At the rev-vdW-DF2 level, an ordered monolayer of the sulfonic acid C18H38O3S (R-SO3H → RSO3* + ½ H2, R = octadecyl) on pristine (111) facet of Cu (remark: not checked against measurements; a small difference, which magnifies errors) shows a differential reaction energy per molecule from 3.64 to 4.55 molecules/nm² (negative = favorable) of -2.9 eV and a differential reaction energy per molecule from 4.55 to 5.21 molecules/nm² (negative = favorable) of -1.8 eV.